First-principles data

[an NMR calculation (GIPAW in PBEsol)] tetragonal BaPdF4 (barium palladium fluoride) [I4/mcm], element: F: largest ¹⁹F CSA span (Ω) = 653 ppm
[an NMR calculation (GIPAW in PBEsol)] BaNiF6 [R-3m], element: F: largest ¹⁹F CSA span (Ω) = 165 ppm